DFT results

crystal	space group	functional	remark	highest zone-center phonon frequency [cm-1]
LaPt2As	I-42d	PET-MAD-S 1.6 (machine-learned potential)	without LO-TO splitting	304